Calculated properties

DFT (LDA) predicts that Sc3GaC (P63/mmc) (on the lattice of Sc3GaO) (remark: doubtful) has a mean density of states in a window of roughly ±0.2 eV centred on E_F of 0.357 states/eV per atom. DFT (LDA) predicts that Al2Sn2Se3S (Fmm2) (-4.5% uniaxial strain along [010], other dimensions held) has a mean density of states in a window of roughly ±0.2 eV centred on E_F of 0.226 states/eV per atom, an E(ε) − E(0) of 11.09 meV per atom and a uniaxial normal stress (compression negative) of -3.510 GPa. DFT-r2SCAN gives Sc4P3Se (Pm-3m) a mean density of states in a window of roughly ±0.2 eV centred on E_F of 0.202 states/eV per atom. rev-vdW-DF2 gives AuBPAs (Pmm2) a mean density of states in a window of roughly ±0.2 eV centred on E_F of 0.202 states/eV per atom and an average Fermi velocity of 7.141 10⁵ m/s.